r2SCAN meta-GGA predicts that the (11-20) facet of SrCu2Se2 (P-3m1) (10.3-Å-thick slab) has a valence band maximum below the vacuum level of 3.70 eV.

r2SCAN meta-GGA gives the (100) facet of ordered Ba0.5Ca0.5Te2 (P4/nbm) (6.9-Å-thick slab) a valence band maximum below the vacuum level of 5.27 eV.